First-principles data

* Ta₃W₂Mo (No. 123): MACE-MPA-0 (machine-learned potential) atomic volume 17.0 Å³ per atom
* CePtIn(101̄0) surface (No. 189), 13.0 Å film: PBEsol DOS within ~0.2 eV of EF 3.064 states/eV per atom
* Bi2SbTe (R-3m), (11-20) surface, 6.9 Å film: MGGAC DOS within ~0.2 eV of EF 0.432 states/eV per atom
* MnTiF₆ (No. 148), V_F[0], 32-atom cell, from the pure elements: r²SCAN+rVV10 (remark: doubtful: it includes the strain energy of another functional's geometry) formation energy E_f 5.50 eV
* MnO (No. 131): PBEsol net spin moment 1.59 μ_B/atom
* CrPd₃Au₂ (No. 10), Co_Pd (next to 6 Au, 2 Cr and 4 Pd), 1 in 12: HSE06 (remark: doubtful) substitution energy -0.13 eV
* V₃Ag₂ (No. 139), Fe_V (8-fold site), 1 in 15: LDA DOS within ~0.4 eV of EF 1.025 states/eV per atom
* CsCuF₃ (No. 140), V_Cu[0], 30-atom cell, from the pure elements: r²SCAN (remark: doubtful) formation energy E_f 2.03 eV